Crystal  Symmetry  Method  Remark  Energy of formation [eV/atom]  experiment
TiMo2TaSi4  Pmm2  DFT-LDA  doubtful: it includes the strain energy of another functional's geometry  -0.4  -
Ag3Sn4  R-3m  r2SCAN meta-GGA  -  0.1  -
Li4OBrI  I4mm  MACE-MPA-0 (machine-learned potential)  -  -1.7  -
Pt2CuGa  I4/mmm  OFR2  doubtful: it includes the strain energy of another functional's geometry  -0.5  -
Zr4PtAg  P4/mmm  optB86b-vdW  doubtful: it includes the strain energy of another functional's geometry  -0.4  -
PdPtBr6  R-3  vdW-DF-cx  doubtful: it includes the strain energy of another functional's geometry  -0.5  -
Y3AgZn3Si2  P-62m  DFT (PBEsol)  -  -0.6  -
FeAl2  Fddd  SevenNet-0 (machine-learned potential)  -  -0.3  FeAl2 (P-1): formation enthalpy -81.46 kJ/mol, or -0.2814 eV/atom (298 K)
LaCuOTe  P4/nmm  LAK  doubtful: it includes the strain energy of another functional's geometry  -2.1  -
LaTaSi  P4/nmm  optB86b-vdW  -  -0.5  -
ordered TaSi1.5Ge2.5  R3m  DFT (PBEsol)  -  0.5  -
ordered TiIn0.5Ga0.5  P4/mmm  LAK  -  -0.3  -
Rh2CdGa3  Fmmm  TPSS  doubtful: it includes the strain energy of another functional's geometry  -0.4  -
In4AlN2P3  R3m  DFT-LDA  -  -0.2  -
MgZnSeS  P1  HSE06 hybrid DFT  -  -1.1  -
MgGa2Se4  R-3m  PET-OMat-S+D3(BJ) (machine-learned potential)  -  -0.8  -
CaTi2Ga4  I4/mmm  SCAN  doubtful: it includes the strain energy of another functional's geometry  -0.5  -
BaIrO2  Cmcm  r2SCAN+D3(BJ)  -  -1.8  -
NbVW2  Fm-3m  PET-OMAD-S (machine-learned potential)  -  0.0  -
Al2PAs  Pmn21  r2SCAN meta-GGA  -  -0.7  -
CdHg4Se2STe2  Cm  SG4  -  -0.2  -
Zr2HfS2Se4  P3m1  rVV10  -  -1.4  -
Zr2TiGeO8  Imm2  MACE-MPA-0 (machine-learned potential)  -  -2.9  -
ordered Ta0.5Nb1.5Au3  Amm2  PET-OMAD-S (machine-learned potential)  -  -0.2  -
Mo3S3SeTe2  Cm  rVV10  -  -0.6  -
Ag2InBS4  I-4  HSE06 hybrid DFT  -  -0.4  -
AgTe2S  Cm  PET-MAD-S 1.6 (machine-learned potential)  -  0.0  -
NbPt4  I4/m  vdW-DF2  -  -0.5  -
Li2TeI6  R-3  PET-OMat-S+D3(BJ) (machine-learned potential)  -  -0.9  -
HfMn2Cu2Zn  Imm2  DFT-LDA  doubtful: it includes the strain energy of another functional's geometry  0.0  -
MgZn2O3  Imm2  SevenNet-l3i5 (machine-learned potential)  -  -1.8  -
Pb3GeSi6  R3m  SCAN+rVV10  doubtful: it includes the strain energy of another functional's geometry  0.3  -